DFT results

Crystal & Space group & Case & Theory & Result \\
\hline
Bi₂EuNa₃S₆ & C2/m & - & PET-OMat-S (machine-learned potential) & shear modulus (Hill average) 23.00 GPa; Young's modulus (Hill average) 57.88 GPa; highest zone-centre vibration of the computed cell 238.8 cm⁻¹; energy of mixing from NaEuS2 and NaBiS2 in the R-3m structure -9.387 meV/atom; Poisson's ratio (Hill average) 0.258; longitudinal speed of sound in a polycrystal 3.872 km/s \\
Ge₆S₂Se₃Te & C2/m & - & DFT (r2SCAN) & calculated band gap 0.0 eV \\
SnCaSeO₆ & P312 & - & hybrid DFT (HSE06) & calculated smallest direct gap 4.419 eV \\
AlTi₃C & Pm3̄m & +1.5% [110] uniaxial strain & SevenNet-l3i5 (machine-learned potential) & volume 15 Å³ per atom \\